Calculated properties

1. orthorhombic Zr3(CN2)N3 (Pmmm): DFT (r2SCAN) formation energy per atom -1.29 eV atom⁻¹
2. orthorhombic scandium hafnium zirconium nitride (ScHf2ZrN5) (Cmcm): DFT (r2SCAN) formation energy per atom -1.92 eV atom⁻¹
3. rhombohedral lanthanum copper antimonide (La6Cu7Sb8) (R3): DFT (r2SCAN) formation energy per atom -0.83 eV atom⁻¹
4. tetragonal scandium palladium silicide (ScPd5Si) (P4/mmm): DFT (r2SCAN) formation energy per atom -0.84 eV atom⁻¹
5. orthorhombic magnesium indium aluminum sulfide (MgInAlS4) (Pnma): r2SCAN+rVV10 formation energy per atom -1.25 eV atom⁻¹
6. Au3SbS3 (R3c): DFT (r2SCAN) formation energy per atom -0.18 eV atom⁻¹
7. tetragonal magnesium germanium phosphide (I-42d): r2SCAN+rVV10 formation energy per atom -0.39 eV atom⁻¹
8. Ac2O2(CN2) (Cmce): DFT (r2SCAN) formation energy per atom -2.30 eV atom⁻¹
9. orthorhombic RbZrTi4NbSi10As2 (Pmmn): DFT (r2SCAN) formation energy per atom -0.59 eV atom⁻¹
10. 4H-gallium nitride (P6_3mc): DFT (r2SCAN) formation energy per atom -0.65 eV atom⁻¹
11. NaSrCdInS4 (P2/m): r2SCAN+rVV10 formation energy per atom -1.34 eV atom⁻¹
12. cubic LiMg26Se26At (F-43m): HSEsol formation energy per atom -1.37 eV atom⁻¹
13. monoclinic GdBi11Ge12Te36 (C2): r2SCAN+rVV10 formation energy per atom -0.24 eV atom⁻¹
14. orthorhombic lead cadmium oxide (PbCd2O4) (Pbam): DFT (r2SCAN) formation energy per atom -1.18 eV atom⁻¹
15. Ti3IrO (Pnma): DFT (r2SCAN) formation energy per atom -1.60 eV atom⁻¹
16. monoclinic Ga2GeO5 (P2/m): DFT (r2SCAN) formation energy per atom -1.95 eV atom⁻¹
17. pyrite-type CdS2: DFT (r2SCAN) formation energy per atom -0.49 eV atom⁻¹
18. monoclinic Ba7Fe8PdAs16O44 (Pm): r2SCAN+U formation energy per atom -1.89 eV atom⁻¹
19. hexagonal Ag3CdAl2 intermetallic (P-6m2): DFT (r2SCAN) formation energy per atom -0.04 eV atom⁻¹
20. cubic V4C3N (Pm-3m): DFT (r2SCAN) formation energy per atom -0.70 eV atom⁻¹
21. LaPd3S4 (Pm-3n): DFT-LDA formation energy per atom -1.07 eV atom⁻¹
22. tetragonal lead scandium sulfide (PbSc4S3) (I4/mmm): r2SCAN+rVV10 formation energy per atom -1.64 eV atom⁻¹
23. orthorhombic titanium bismuth oxide (Ti2BiO) (Cmmm): DFT (r2SCAN) formation energy per atom -1.42 eV atom⁻¹
24. Li2Ti4N5 (P-3m1): DFT (r2SCAN) formation energy per atom -1.62 eV atom⁻¹